First-principles data

TiS (space group P63/mmc), -0.8% biaxial strain in the (10-10) plane by MACE-MPA-0 (machine-learned potential) => strain energy Es 2.039 meV atom⁻¹, mean biaxial stress (tension positive) -2.764 GPa
triclinic Au2BaSiTe3Se (space group P1, #1), -1.6% uniaxial strain along [100] by DFT-PBEsol => strain energy Es 0.601 meV atom⁻¹, uniaxial stress σ (positive in tension) -0.381 GPa
tetragonal PbBa4O5 (space group I4, #79), +2% biaxial strain in the (001) plane by PET-OMat-S (machine-learned potential) => strain energy Es 6.392 meV atom⁻¹, mean biaxial stress (tension positive) 2.261 GPa
trigonal Zn6S3Se2Te (space group P3m1, #156), +0.75% biaxial strain in the (0001) plane by DFT (r2SCAN) => strain energy Es 1.044 meV atom⁻¹, mean biaxial stress (tension positive) 0.997 GPa
rock-salt ZnO (space group Fm-3m), +1.8% shear strain between [110] and [001] by DFT-PBEsol => strain energy Es 0.825 meV atom⁻¹, τ 1.520 GPa
In2GaAlO6 (space group P-6m2), +1.6% biaxial strain in the (0001) plane by DFT-PBEsol => strain energy Es 5.252 meV atom⁻¹, mean biaxial stress (tension positive) 4.640 GPa
InGaTe2 (space group P3m1), +2.4% biaxial strain in the (0001) plane by PET-OMat-S+D3(BJ) (machine-learned potential) => strain energy Es 7.881 meV atom⁻¹, mean biaxial stress (tension positive) 1.552 GPa
orthorhombic Ti2Mg2SrO7 (space group Imm2, #44), -2% uniaxial strain along [100] by DFT (r2SCAN) => strain energy Es 3.374 meV atom⁻¹, uniaxial stress σ (positive in tension) -4.771 GPa
Mg2Si (space group Fm-3m), +3% biaxial strain in the (110) plane, other dimensions held by SevenNet-0+D3(BJ) (machine-learned potential) => strain energy Es 15.05 meV atom⁻¹, mean biaxial stress (tension positive) 3.552 GPa
monoclinic TiZrO4 (space group C2, #5), -3% biaxial strain in the (001) plane by DFT-PBEsol => strain energy Es 14.67 meV atom⁻¹, mean biaxial stress (tension positive) -6.242 GPa
rhombohedral Pt2Ti2GeSi (space group R3m, #160), -1% biaxial strain in the (0001) plane by DFT-PBEsol => strain energy Es 3.432 meV atom⁻¹, mean biaxial stress (tension positive) -3.275 GPa
AlBAs2 (space group P-4m2), +0.5% biaxial strain in the (001) plane by TM => strain energy Es 0.472 meV atom⁻¹, mean biaxial stress (tension positive) 0.857 GPa
Hg2STe (space group P-4m2), +3% biaxial strain in the (001) plane by SCAN+rVV10 => strain energy Es 7.430 meV atom⁻¹, mean biaxial stress (tension positive) 1.040 GPa
CuAl2-type NiTa2 (space group I4/mcm, #140), -1.5% biaxial strain in the (001) plane by EAM (force field) => strain energy Es 5.482 meV atom⁻¹, mean biaxial stress (tension positive) -3.749 GPa
trigonal TiBaP2S8 (space group P-3, #147), +4.5% biaxial strain in the (0001) plane by DFT-PBEsol => strain energy Es 20.34 meV atom⁻¹, mean biaxial stress (tension positive) 3.120 GPa
tetragonal GaCd2AgTe4 (space group I-42m, #121), +1% biaxial strain in the (001) plane, other dimensions held by DFT (r2SCAN) => strain energy Es 1.854 meV atom⁻¹, mean biaxial stress (tension positive) 0.877 GPa